Simulation summary

Q: What does r2SCAN+D3(BJ) give for trigonal Hf3S2Se3Te in P3m1 (+1.2% biaxial strain in the (0001) plane) (remark: doubtful)?
A: The density of states within about 0.2 eV of the Fermi level is 0.080 states/eV per atom.

Task: estimate the DFT-PBE result for FeB4 in Pnnm (+1.5% biaxial strain in the (010) plane).
Answer: density of states within about 0.2 eV of the Fermi level 0.312 states/eV per atom

Task: estimate the PW91 result for rhombohedral V2CSi in R-3m (+1.5% biaxial strain in the (0001) plane) (remark: doubtful: the average over energy may be far from the value at the Fermi level itself, and can even change the other way).
Answer: density of states within about 0.2 eV of the Fermi level 1.025 states/eV per atom

Task: estimate the DFT-PBE result for tetragonal NbGe2 (niobium digermanide) in I4/mmm.
Answer: density of states within about 0.2 eV of the Fermi level 0.319 states/eV per atom and mean Fermi velocity 6.804 10⁵ m/s

Task: estimate the MS2 result for a sheet of NbMoS4.
Answer: density of states within about 0.2 eV of the Fermi level 0.433 states/eV per atom

Q: What does revTPSS give for orthorhombic PdAuSb8 in C222 (remark: doubtful)?
A: The density of states within about 0.2 eV of the Fermi level is 0.532 states/eV per atom.

Q: What does WC give for tetragonal MnFe4 in I4/mmm (+2% biaxial strain in the (001) plane) (remark: doubtful)?
A: The density of states within about 0.2 eV of the Fermi level is 0.997 states/eV per atom, the spin polarisation near the Fermi level is 3.63 % and the largest spin moment on one atom is 2.478 μB.

Q: What does DFT-PBE give for Sn3C2Ge in I-4m2 (-1% uniaxial strain along [110]) (remark: doubtful)?
A: The density of states within about 0.2 eV of the Fermi level is 0.111 states/eV per atom.

Q: What does DFT-r2SCAN give for a sheet of TiZrSe2Te2 (remark: doubtful)?
A: The density of states within about 0.2 eV of the Fermi level is 0.214 states/eV per atom.

Q: What does DFT-PBEsol give for trigonal Ga3AlN3P in P3m1 (+2.25% shear strain between [0001] and [1-100])?
A: The density of states within about 0.2 eV of the Fermi level is 0.061 states/eV per atom, the energy relative to the unstrained cell is 1.259 meV/atom and the shear stress is 1.361 GPa.

Task: estimate the DFT-PBEsol result for tetragonal Ba2ZrTaO6 in P4/mmm (+2% uniaxial strain along [100], other dimensions held).
Answer: density of states within about 0.2 eV of the Fermi level 0.188 states/eV per atom, energy relative to the unstrained cell 5.877 meV/atom and uniaxial stress, positive in tension 6.228 GPa

Q: What does DFT-PBE give for TiW3 in P2/m?
A: The density of states within about 0.2 eV of the Fermi level is 0.919 states/eV per atom and the mean Fermi velocity is 3.943 10⁵ m/s.

Q: What does DFT-r2SCAN give for orthorhombic RuNiCu in Fmm2?
A: The density of states within about 0.2 eV of the Fermi level is 1.359 states/eV per atom and the mean Fermi velocity is 2.746 10⁵ m/s.

Task: estimate the DFT-r2SCAN result for V2MoRu3Si3 in Amm2 (on the lattice of Ta2MoRu3Si3).
Answer: density of states within about 0.2 eV of the Fermi level 0.918 states/eV per atom

Q: What does DFT-r2SCAN give for rhombohedral CaNTe3 in R-3?
A: The density of states within about 0.2 eV of the Fermi level is 0.240 states/eV per atom.

Task: estimate the DFT-PBE result for VTi3Si2Ge2 in Pm (+1.2% biaxial strain in the (010) plane).
Answer: density of states within about 0.2 eV of the Fermi level 0.541 states/eV per atom

Task: estimate the DFT-PBEsol result for Hf4ZrCN4 in R3m.
Answer: density of states within about 0.2 eV of the Fermi level 0.290 states/eV per atom

Q: What does DFT-PBEsol give for tetragonal YMnSi in P4/nmm?
A: The density of states within about 0.2 eV of the Fermi level is 0.807 states/eV per atom, the spin polarisation near the Fermi level is -38.84 % and the largest spin moment on one atom is 1.945 μB.

Q: What does PW91 give for B2 nickel monosilicide in Pm-3m?
A: The density of states within about 0.2 eV of the Fermi level is 0.328 states/eV per atom.

Task: estimate the DFT-PBE result for cubic LiAg7 in Fm-3m.
Answer: density of states within about 0.2 eV of the Fermi level 0.296 states/eV per atom, shear modulus (Hill average) 32.64 GPa, Young's modulus (Hill average) 86.46 GPa, elastic constant C11 105.9 GPa, elastic constant C12 70.02 GPa and elastic constant C44 48.74 GPa

Task: estimate the DFT-PBE result for Ta2PdS6 in C2/m.
Answer: density of states within about 0.2 eV of the Fermi level 0.131 states/eV per atom

Task: estimate the PW91 result for orthorhombic WMo in Cmmm (+0.75% biaxial strain in the (010) plane).
Answer: density of states within about 0.2 eV of the Fermi level 0.556 states/eV per atom, mean Fermi velocity 7.533 10⁵ m/s and mean in-plane stress, positive in tension 3.349 GPa

Q: What does DFT-PBEsol give for tetragonal TaSnS8 in P422?
A: The density of states within about 0.2 eV of the Fermi level is 0.206 states/eV per atom.

Q: What does DFT-PBE give for hexagonal VSn2 in P6_422?
A: The density of states within about 0.2 eV of the Fermi level is 0.692 states/eV per atom, the spin polarisation near the Fermi level is 29.35 % and the largest spin moment on one atom is 0.559 μB.